Calculated properties

1. Ca₂CdZnSe₂S₂ (space group Pm), superlattice with a 2 + 2 repeat: DFT-HSE06 volumetric mass density 3.495 g/cm^3, average distance from each atom to its closest neighbor 2.544 angstrom, a 6.178 angstrom, lattice parameter b 8.604 angstrom, unit cell dimension c 8.582 angstrom, β angle of the conventional unit cell 90.29 degrees
2. Ti₂Fe₂Ir₂AlGa (space group P4̄m2), superlattice with a 2 + 2 repeat: DFT-HSE06 volumetric mass density 10.89 g/cm^3, average distance from each atom to its closest neighbor 2.569 angstrom, a 4.203 angstrom, unit cell dimension c 11.89 angstrom, average distance between Ga and its 8 nearest neighbours 2.580 angstrom, average distance between Al and its 8 nearest neighbours 2.568 angstrom
3. yttrium disulfide (YS₂) (space group Immm): DFT-r2SCAN volumetric mass density 3.731 g/cm^3, average distance from each atom to its closest neighbor 2.481 angstrom, a 3.948 angstrom, lattice parameter b 5.392 angstrom, unit cell dimension c 12.79 angstrom, average distance between each S atom and its closest neighbour 2.388 angstrom; vs measured: YS2 (phase not stated): density = 4.35 g/cm³ (x-ray)
4. WV₂Re₂Al (space group Pm), superlattice with a 2 + 2 repeat: DFT-r2SCAN volumetric mass density 12.81 g/cm^3, average distance from each atom to its closest neighbor 2.603 angstrom, a 4.977 angstrom, lattice parameter b 5.038 angstrom, unit cell dimension c 7.083 angstrom, β angle of the conventional unit cell 90.08 degrees
5. MnCo₂Al₄ (space group P4/mmm): DFT-PBEsol (remark: not the ground state) volumetric mass density 5.149 g/cm^3, average distance from each atom to its closest neighbor 2.434 angstrom, a 3.985 angstrom, unit cell dimension c 5.700 angstrom, average distance between Al and its 12 nearest neighbours 2.646 angstrom
6. TiAlRu (space group Pmmm), superlattice with a 1 + 1 repeat: DFT-PBEsol volumetric mass density 6.841 g/cm^3, average distance from each atom to its closest neighbor 2.615 angstrom, a 3.131 angstrom, lattice parameter b 4.272 angstrom, unit cell dimension c 12.77 angstrom, average distance between Al and its 12 nearest neighbours 2.772 angstrom
7. CaAu₃Ga (space group I4mm): DFT-PBEsol volumetric mass density 11.38 g/cm^3, average distance from each atom to its closest neighbor 2.634 angstrom, a 4.192 angstrom, unit cell dimension c 11.64 angstrom, average distance between Ca and its 18 nearest neighbours 3.487 angstrom
8. Cs₂BiSbS₄ (space group P3m1), superlattice with a 3 + 3 repeat: DFT-HSE06 volumetric mass density 5.034 g/cm^3, average distance from each atom to its closest neighbor 2.981 angstrom, a 4.127 angstrom, unit cell dimension c 48.62 angstrom, average distance between Bi and its 6 nearest neighbours 2.846 angstrom, average distance between Sb and its 6 nearest neighbours 2.802 angstrom
9. MoCo₃Pt₄ (space group I4/mmm): DFT-r2SCAN volumetric mass density 15.74 g/cm^3, average distance from each atom to its closest neighbor 2.681 angstrom, a 3.801 angstrom, unit cell dimension c 15.38 angstrom, average distance between Pt and its 12 nearest neighbours 2.698 angstrom
10. antiperovskite Lu3AlC (space group Pm-3m): DFT-r2SCAN volumetric mass density 8.856 g/cm^3, average distance from each atom to its closest neighbor 2.560 angstrom, a 4.729 angstrom, average distance between C and its 6 nearest neighbours 2.364 angstrom
11. RhAl₂ (space group Fm3̄m): DFT-r2SCAN volumetric mass density 5.267 g/cm^3, average distance from each atom to its closest neighbor 2.523 angstrom, a 5.827 angstrom, average distance between Rh and its 8 nearest neighbours 2.523 angstrom
12. AgAu (space group P4/nmm), superlattice with a 4 + 4 repeat: DFT-r2SCAN volumetric mass density 14.38 g/cm^3